First-principles data

With DFT (PBEsol), we obtain for a Co_Fe center (next to 1 B, 4 Fe, 1 Nb and 4 Ta) in TaNbFe2B2 [Amm2] (1 in 10) a substitution energy of 0.1 eV.

With MACE-MPA-0 (machine-learned potential), we obtain for a Cl_N center in Ba3FeN3 [P6_3/m] (1 in 12) a substitution energy of -1.1 eV.

With DFT (r2SCAN), we obtain for a Pt_Rh center (site 2 of 3) in La2Rh4AgAs3 [C222] (1 in 12) a substitution energy of 0.4 eV.

Calculations on a P_C center (site 2 of 2) in Zr8C3N2 [C2/m] (1 in 6) with DFT-LDA (remark: doubtful: it includes the strain energy of another functional's geometry) yield a substitution energy of 0.5 eV.

Calculations on a Ga_Al center in ScAu2Al [Fm-3m] (1 in 8) with hybrid DFT (HSE06) (remark: doubtful: it includes the strain energy of another functional's geometry) yield a substitution energy of 0.3 eV.

With DFT (PBEsol), we obtain for a Pt_Sn center in stannite Cu2HgSnSe4 [I-42m] (1 in 4) a substitution energy of 1.5 eV.

Calculations on a F_O center (next to 1 Ga and 2 Ta) in GaTaO4 [Cmmm] (1 in 16) with rMS-RPBEl (remark: doubtful: it includes the strain energy of another functional's geometry) yield a substitution energy of 0.2 eV.

With r²SCAN+SOC, we obtain for a Zn_As center in Cu3AsS4 [I-42m] (1 in 5) (remark: doubtful: it includes the strain energy of another functional's geometry) a substitution energy of -1.1 eV.

Calculations on Ga substituting for Zn (site 3 of 3) in CdZn5Te6 [P-4m2] (1 in 10) with hybrid DFT (HSE06) (remark: doubtful: it includes the strain energy of another functional's geometry) yield a substitution energy of 1.4 eV.

Calculations on an As_Se center (site 1 of 2) in SrCa5Se6 [C2/m] (1 in 18) with MACE-MPA-0 (machine-learned potential) yield a substitution energy of 2.0 eV.

Calculations on P substituting for Se (site 2 of 3) in Cd3Se2Te [Fdd2] (1 in 8) with DFT (r2SCAN) yield a substitution energy of 2.2 eV.

Calculations on In substituting for Al in TiCuAl [Imma] (1 in 12) with r²SCAN+D3(BJ) (remark: doubtful: it includes the strain energy of another functional's geometry) yield a substitution energy of 1.1 eV.

Calculations on a Sr_Rb center in RbLaTl2Br6 [R3] (1 in 4) with DFT (PBEsol) yield a substitution energy of 0.7 eV.

With vdW-DF-cx, we obtain for a Pb_Ga center in ordered Ga0.25Al0.75Sb [Pm] (1 in 4) (remark: doubtful: it includes the strain energy of another functional's geometry) a substitution energy of 1.2 eV.

Calculations on a Ta_Mg center in MgV2O4 [I4_1/amd] (1 in 4) with optB88-vdW (remark: not the ground state; doubtful: it includes the strain energy of another functional's geometry) yield a substitution energy of 3.7 eV.

With DFT (r2SCAN), we obtain for Sc substituting for Ga (2-fold site) in FeGa3 [P42/mnm] (1 in 24) a substitution energy of -0.2 eV.

With DFT (PBEsol), we obtain for a Bi_Pb center in alpha-PbO2 [Pbcn] (1 in 8) a substitution energy of -0.8 eV.

With DFT (PBEsol), we obtain for a Zn_Al center in Ga5AlAs5Sb [Pm] (1 in 4) a substitution energy of 0.7 eV.

Calculations on a Mn_Fe center in L10 NiFe (1 in 16) with DFT (r2SCAN) yield a substitution energy of 0.0 eV.

With optB88-vdW, we obtain for an In_Zn center (9-fold site) in Pt2Zn3Sn2 [P6_3/mmc] (1 in 18) (remark: doubtful: it includes the strain energy of another functional's geometry) a substitution energy of 0.5 eV.

With HSE06+D3(BJ), we obtain for a N_S center (site 1 of 3) in Sc2Sb2S3Se3 [R3m] (1 in 12) (remark: doubtful) a substitution energy of 2.9 eV.

With r²SCAN+SOC, we obtain for Si substituting for Sn in AuSnSb2 [I-42d] (1 in 8) (remark: doubtful: it includes the strain energy of another functional's geometry) a substitution energy of 0.4 eV.

Calculations on Pb substituting for Al in ScIn2Al2N5 [Imm2] (1 in 10) with r²SCAN+rVV10 yield a substitution energy of 5.4 eV.

With r²SCAN+rVV10, we obtain for As substituting for S (site 2 of 3) in NbW2S3Te3 [Cm] (1 in 9) a substitution energy of 1.8 eV.

With DFT-LDA, we obtain for a Ge_Si center (site 2 of 3) in VNi2Si3 [R3m] (1 in 12) (remark: doubtful: it includes the strain energy of another functional's geometry) a substitution energy of 0.6 eV.

Calculations on Cd substituting for Y in perovskite YGaO3 [Pnma] (1 in 8) with hybrid DFT (HSE06) (remark: doubtful: it includes the strain energy of another functional's geometry) yield a substitution energy of 9.1 eV.

Calculations on a Pb_Ti center in A15 Ti3Au (1 in 24) with rev-vdW-DF2 (remark: doubtful: it includes the strain energy of another functional's geometry) yield a substitution energy of 1.8 eV.

Calculations on a Sn_As center in Cu3AsS2Se2 [Fmm2] (1 in 4) with DFT (r2SCAN) yield a substitution energy of -1.2 eV.

Calculations on a S_P center (site 1 of 2) in SrP [P-62m] (1 in 18) with MACE-MPA-0 (machine-learned potential) yield a substitution energy of -0.9 eV.

With r²SCAN+rVV10, we obtain for Co substituting for Ga in zinc-blende GaP [F-43m] (1 in 27) a substitution energy of 1.6 eV.

Calculations on a Ta_Cr center in FrCrN2 [Fd-3m] (1 in 8) with hybrid DFT (HSE06) (remark: doubtful: it includes the strain energy of another functional's geometry) yield a substitution energy of -2.7 eV.

With AM05, we obtain for a Cl_Se center (site 3 of 3) in Cd2Hg3Se3Te2 [Cm] (1 in 9) (remark: doubtful: it includes the strain energy of another functional's geometry) a substitution energy of -0.2 eV.